DFT results

* Sr2CoTcO6 [I4/m], (100) surface, 10.9 Å film: HSE06 hybrid DFT (remark: not the ground state; doubtful: it includes the strain energy of another functional's geometry) surface energy 0.57 J/m2
* Ag2PbMnCl6 [R-3], (10-10) surface, 7.7 Å film: DFT (PBEsol) surface energy 0.11 J/m2
* orthorhombic BaMgO₂(001) surface [Pnma], 6.0 Å thick layer: DFT (PBEsol) surface energy 0.82 J/m2
* tetragonal iron disilicide(101) surface, 9.5 Å thick layer: HSE06 hybrid DFT (remark: doubtful: it includes the strain energy of another functional's geometry) surface energy 1.73 J/m2
* Mg2Cd3S4Te [R3m], (11-20) surface, 6.3 Å film: HSE06 hybrid DFT surface energy 0.41 J/m2
* Mg3La3Ir2Au [P-62m], (10-10) surface, 19.6 Å film: DFT (PBEsol) surface energy 1.00 J/m2
* tetragonal zinc(II) oxide(110) surface [I4cm], 4.5 Å thick layer: SevenNet-l3i5 (machine-learned potential) surface energy 0.92 J/m2
* Rh2Pd7 [P-31m], (10-10) surface, 4.1 Å film: DFT (PBEsol) surface energy 2.22 J/m2
* K2LiInAs2 [Cmce], (110) surface, 9.9 Å film: HSE06 hybrid DFT surface energy 0.46 J/m2
* trigonal AgMnSe₂(112̄0) surface [P3̄m1], 5.6 Å thick layer: HSE06 hybrid DFT (remark: doubtful: it includes the strain energy of another functional's geometry) surface energy 0.46 J/m2
* rhombohedral MgTi₂C(112̄0) surface [R3̄m], 4.6 Å thick layer: AM05 (remark: doubtful: it includes the strain energy of another functional's geometry) surface energy 2.33 J/m2
* orthorhombic SrMg₂O₃(010) surface [Immm], 4.1 Å thick layer: HSE06 hybrid DFT surface energy 0.91 J/m2